{"compound": "tetragonal SrTiO3(001) (SrO termination), clean at the outset, carrying 14.9 adsorbed HCl per nm²", "system": "removal of one surface atom as SrCl2(g), 1.21 nm² cell", "method": "HSE06//r²SCAN+rVV10", "remark": "not checked against measurements; a lower structure may exist; a rebuilt layer, which a real surface needn't reach; an upper bound", "ΔE_removal at the most favorable site found, with any ligands drawn from the surface [eV]": 2.93}
{"compound": "H-terminated Ge(100)-(2×1), one H per dimer atom, after substituting F for 4.7 H per nm²", "system": "removal of one surface atom as GeF(g), 1.28 nm² cell", "method": "rev-vdW-DF2//r²SCAN+rVV10", "remark": "not checked against measurements; an upper bound", "ΔE_removal at the most favorable site found, with any ligands drawn from the surface [eV]": 3.61}
{"compound": "AlN (0001) face bearing NH3 on one in four first-layer Al atoms and NH2 on all the others, once it has adsorbed 2.0 HF/nm²", "system": "removal of one surface atom as NH3(g), 1.00 nm² cell", "method": "rev-vdW-DF2//r²SCAN+rVV10", "remark": "not checked against measurements; an upper bound; the polar slab has an unscreened field", "ΔE_removal at the most favorable site found, with any ligands drawn from the surface [eV]": 0.35}
{"compound": "GaN(10-10) with one NH2 on each top Ga and one H on each top N, after adsorption of 6.1 HF per nm²", "system": "removal of one surface atom as NH3(g), 0.99 nm² cell", "method": "r²SCAN+rVV10", "remark": "not checked against measurements; an upper bound", "ΔE_removal at the most favorable site found, with any ligands drawn from the surface [eV]": 0.58}